bare TiN(100), (1,3-cyclohexadiene)(p-cymene)ruthenium adsorbed on a full inhibitor layer of butanethiol (bound by BuSH → C4H9S* + ½ H2; 5.6 per nm²), 1.78 nm² cell, gas at 10 Pa / transition-state theory on r2SCAN+rVV10 (remark: not checked against measurements; its electronic state is in doubt; the reference layer relaxed to a lower form; with estimated vibrations) / log10(θ) at adsorption-desorption equilibrium for the intact molecule, 250 °C, reactions ignored: -10.7
bare Mo(110), MoCl5 adsorbed on a full inhibitor layer of octylphosphonic acid (bound by OctPO3H2 → PC8H18O3* + ½ H2; 5.9 per nm²), 1.54 nm² cell, gas at 10 Pa / transition-state theory on rev-vdW-DF2//r2SCAN+rVV10 (remark: not checked against measurements; the adsorbed precursor is ionized, so this holds only at about one per cell; with estimated vibrations) / log10(θ) at adsorption-desorption equilibrium for the intact molecule, 400 °C, reactions ignored: -6.0